Computed values

Ag4HfSe4 (space group I-42m, tetragonal) | r²SCAN + SOC | spin splitting ΔE_VB 63 meV | linear-in-k valence-band spin-splitting parameter 0.70 eV Å | spin splitting of the conduction band 0.00 meV
AlF8Mg2Na (space group Cmmm, orthorhombic) | r²SCAN + SOC | spin splitting ΔE_VB 0.00 meV | linear-in-k valence-band spin-splitting parameter 0.00 eV Å | spin splitting of the conduction band 0.00 meV | linear spin-splitting coefficient of the conduction band 0.00 eV Å
NaZnSc(SO4)3 (space group R3c) | r²SCAN + SOC | spin splitting ΔE_VB 0.00 meV | spin splitting of the conduction band 0.00 meV
ordered Cs2Te0.5S0.5 (space group P4/mmm, tetragonal) | r²SCAN + SOC | spin splitting ΔE_VB 0.00 meV | linear-in-k valence-band spin-splitting parameter 0.00 eV Å | spin splitting of the conduction band 0.00 meV | linear spin-splitting coefficient of the conduction band 0.00 eV Å
ordered Cd0.5Zn0.5O (space group I-42d, tetragonal) | r²SCAN + SOC | spin splitting ΔE_VB 0.00 meV | linear-in-k valence-band spin-splitting parameter 0.08 eV Å | spin splitting of the conduction band 0.00 meV
Ba2Mg3F10 (space group C2/m) | r²SCAN + SOC | spin splitting ΔE_VB 0.00 meV | linear-in-k valence-band spin-splitting parameter 0.00 eV Å | spin splitting of the conduction band 0.00 meV | linear spin-splitting coefficient of the conduction band 0.00 eV Å
InP2Se6Tl (space group P-1, triclinic) | r²SCAN + SOC | spin splitting ΔE_VB 0.00 meV | linear-in-k valence-band spin-splitting parameter 0.00 eV Å | spin splitting of the conduction band 0.00 meV | linear spin-splitting coefficient of the conduction band 0.00 eV Å
AsHgO6V (space group P312, trigonal) | r²SCAN + SOC | spin splitting ΔE_VB 10 meV | spin splitting of the conduction band 0.00 meV
BaS4Y2 (space group Cmcm, orthorhombic) | r²SCAN + SOC | spin splitting ΔE_VB 0.00 meV | linear-in-k valence-band spin-splitting parameter 0.00 eV Å | spin splitting of the conduction band 0.00 meV | linear spin-splitting coefficient of the conduction band 0.00 eV Å
ilmenite-type calcium tin oxide | r²SCAN + SOC | spin splitting ΔE_VB 0.00 meV | linear-in-k valence-band spin-splitting parameter 0.00 eV Å | spin splitting of the conduction band 0.00 meV | linear spin-splitting coefficient of the conduction band 0.00 eV Å
C16H36I8N4O4Pb3 (space group P-1, triclinic) | r²SCAN + SOC | spin splitting ΔE_VB 0.00 meV | linear-in-k valence-band spin-splitting parameter 0.00 eV Å | spin splitting of the conduction band 0.00 meV | linear spin-splitting coefficient of the conduction band 0.00 eV Å
Ag2CuRbSe2 (space group Pnnm, orthorhombic) | r²SCAN + SOC | spin splitting ΔE_VB 0.00 meV | linear-in-k valence-band spin-splitting parameter 0.00 eV Å | spin splitting of the conduction band 0.00 meV | linear spin-splitting coefficient of the conduction band 0.00 eV Å
Tl3NbSe3S (space group R3m) | r²SCAN + SOC | spin splitting ΔE_VB 12 meV | linear-in-k valence-band spin-splitting parameter 0.32 eV Å | spin splitting of the conduction band 30 meV | linear spin-splitting coefficient of the conduction band 0.32 eV Å
Al2CdSe2Te2 (space group P1, triclinic) | r²SCAN + SOC | spin splitting ΔE_VB 0.00 meV | linear-in-k valence-band spin-splitting parameter 0.10 eV Å | spin splitting of the conduction band 0.00 meV | linear spin-splitting coefficient of the conduction band 0.15 eV Å
Rb2PbZn2S4 (space group C2/m) | r²SCAN + SOC | spin splitting ΔE_VB 0.00 meV | linear-in-k valence-band spin-splitting parameter 0.00 eV Å | spin splitting of the conduction band 0.00 meV | linear spin-splitting coefficient of the conduction band 0.00 eV Å
C14H36Cd2Cl8N6 (space group P-1, triclinic) | r²SCAN + SOC | spin splitting ΔE_VB 0.00 meV | linear-in-k valence-band spin-splitting parameter 0.00 eV Å | spin splitting of the conduction band 0.00 meV | linear spin-splitting coefficient of the conduction band 0.00 eV Å
BaCdCl6Cs2 (space group Fm-3m, cubic) | r²SCAN + SOC | spin splitting ΔE_VB 0.00 meV | linear-in-k valence-band spin-splitting parameter 0.00 eV Å | spin splitting of the conduction band 0.00 meV | linear spin-splitting coefficient of the conduction band 0.00 eV Å
ordered Ba0.25Ca0.75S (space group P4/mmm, tetragonal) | r²SCAN + SOC | spin splitting ΔE_VB 0.00 meV | linear-in-k valence-band spin-splitting parameter 0.00 eV Å | spin splitting of the conduction band 0.00 meV | linear spin-splitting coefficient of the conduction band 0.00 eV Å
strontium dichromate (space group P42/nmc, tetragonal) | r²SCAN + SOC | spin splitting ΔE_VB 0.00 meV | linear-in-k valence-band spin-splitting parameter 0.00 eV Å | spin splitting of the conduction band 0.00 meV | linear spin-splitting coefficient of the conduction band 0.00 eV Å
C12H11ClN4O (space group P-1) | r²SCAN + SOC | spin splitting ΔE_VB 0.00 meV | linear-in-k valence-band spin-splitting parameter 0.00 eV Å | spin splitting of the conduction band 0.00 meV | linear spin-splitting coefficient of the conduction band 0.00 eV Å
α-ZnC2O4·2H2O | r²SCAN + SOC | spin splitting ΔE_VB 0.00 meV | linear-in-k valence-band spin-splitting parameter 0.00 eV Å | spin splitting of the conduction band 0.00 meV | linear spin-splitting coefficient of the conduction band 0.00 eV Å
CCl2Hg2N2 (space group P21/c, monoclinic) | r²SCAN + SOC | spin splitting ΔE_VB 0.00 meV | linear-in-k valence-band spin-splitting parameter 0.00 eV Å | spin splitting of the conduction band 0.00 meV | linear spin-splitting coefficient of the conduction band 0.00 eV Å
Ge2O7Rb2Sn2 (space group P-3m1, trigonal) | r²SCAN + SOC | spin splitting ΔE_VB 0.00 meV | linear-in-k valence-band spin-splitting parameter 0.00 eV Å | spin splitting of the conduction band 0.00 meV | linear spin-splitting coefficient of the conduction band 0.00 eV Å
C20H14N2 (space group P-1, triclinic) | r²SCAN + SOC | spin splitting ΔE_VB 0.00 meV | linear-in-k valence-band spin-splitting parameter 0.00 eV Å | spin splitting of the conduction band 0.00 meV | linear spin-splitting coefficient of the conduction band 0.00 eV Å